Simulation summary

When GaPdMg (Pnma) is calculated with MACE-MPA-0 (machine-learned potential) (remark: doubtful: it relaxed to a cell whose proportions differ from the given one's by over 8%), the bulk elastic modulus is 74 GPa.

We ran DFT-r2SCAN on Fe$_3$CaO$_5$ (Cmcm) and found that its magnetic moment per atom is 1.56 Bohr magnetons per atom.

We ran PBEsol+D3(BJ) on the B$_4$PAs$_2$Sb (010) surface (Cm) (slab thickness = 5.1 Å) (remark: doubtful: it includes the strain energy of another functional's geometry) and found that its specific surface energy is 1.96 J/m2.

We ran BEEF-vdW on the (101) surface of RhCo (P4/mmm) (10.5 Å film) and found that its work function φ is 5.14 eV.

When AgAu$_2$Pd$_9$ (P4/mmm) is calculated with PET-OMAD-S (machine-learned potential), the bulk elastic modulus is 168 GPa.

When Mg substituting for Mn in AlB2-type MnB2 (P6/mmm) (1 in 8) is calculated with rVV10, the density of states N(E) averaged over approximately E$_F$ ± 0.4 eV is 0.308 states/eV per atom, the spin polarisation of the electronic states near the Fermi level is 10.58 %, the net spin magnetic moment per cell is 3.698 μ_B and the largest on-site spin moment is 2.606 μ_B.

When Ru4Co (R-3m) is calculated with DFT-r2SCAN, the density of states N(E) averaged over approximately E$_F$ ± 0.2 eV is 1.074 states/eV per atom, the spin polarisation of the electronic states near the Fermi level is -7.16 % and the largest on-site spin moment is 1.978 μ_B.

When Fe5Si3 (P63/mcm) is measured, the density is 6.474 g/cm³ (X-ray). When Fe$_5$Si$_3$ (Cmmm) is calculated with DFT-PBEsol, the lattice parameter along the a axis is 5.489 Å, the lattice parameter b is 7.780 Å, the unit-cell parameter c is 3.874 Å, the density is 7.295 g cm⁻³, the ⟨d$_{NN}$⟩ is 2.361 Å and the average nearest-neighbor distance around Fe (CN = 8) is 2.380 Å.

When neutral Vac$_\text{Sn}$ in SnGeSi$_3$ (C2/m) (30 atoms per supercell) is calculated with mBEEF, the density of states N(E) averaged over approximately E$_F$ ± 0.4 eV is 0.172 states/eV per atom.

When Tl$_2$S$_2$Te (Cmc2$_1$) is calculated with mTASK, the calculated smallest valence-to-conduction band gap at the same k-point is 1.535 eV.

When Bi$_\text{Cd}$ in CrCdF$_6$ (R$\bar{3}$) (on 1 of 4 sublattice sites) is calculated with DFT-HSE06, the calculated HOMO-LUMO gap is 0.000 eV, the net spin magnetic moment per cell is 9 μ_B and the largest on-site spin moment is 2.276 μ_B.

We ran DFT (LDA) on the PdScP (001) surface (Pnma) (slab thickness = 3.7 Å) and found that its conduction band minimum below the vacuum level is 3.56 eV.

We ran DFT-HSE06 on the (110) surface of VW2Cr3 (P4/mmm) (8.4 Å film) and found that its work function φ is 4.94 eV.

We ran DFT-r2SCAN on Tl$_\text{In}$ in In$_2$CuAuTe$_4$ (I$\bar{4}$2m) (on 1 of 8 sublattice sites) and found that its lattice parameter along the a axis is 6.409 Å, its unit-cell parameter c is 12.48 Å and its change in average atomic volume is 0.547 %.

When W$_\text{Sc}$ in TiSc$_4$N$_4$ (I4/m) (on 1 of 16 sublattice sites) is calculated with r2SCAN+SOC, the density of states N(E) averaged over approximately E$_F$ ± 0.4 eV is 0.403 states/eV per atom.

When Ag$_\text{Sn}$ (3-fold site) in Sn$_3$O$_4$ (P2$_1$/c) (on 1 of 12 sublattice sites) is calculated with rVV10, the substitutional energy is 3.64 eV.